Crystal & System & Method & Remark & ⁴⁵Sc quadrupolar coupling constant C$_{Q}$ [MHz] \\
\hline
aluminum nitride & Sc at the Al position adjacent to a N monovacancy, charge -1, spin 1, about Cs symmetry, nucleus: Sc with 3 N at 2.11 to 2.16 Å, part of the defect and with the most spin & r2SCAN on HSE06 geometries & not checked against measurements & 12.1 \\